formula  system  method  remark  result
P21/c HfO$_2$ with N and H substituting for 3.12% and 3.12% of the anions respectively  Hf$_{32}$O$_{60}$N$_2$H$_2$ periodic cell, no epitaxial constraint, relaxed lattice  HSE06 on r2SCAN+rVV10 geometries  not checked against measurements  calculated band-gap energy (counting any defect levels) 5.27 eV
Nd/Al co-doped BaTiO$_3$ perovskite (2 Nd replacing Ba and 2 Al replacing Ti per 8 f.u.)  one SQS realization, zero-stress geometry, s.g. Cm  LDA  not checked against measurements; 4f levels left out  calculated band-gap energy 1.84 eV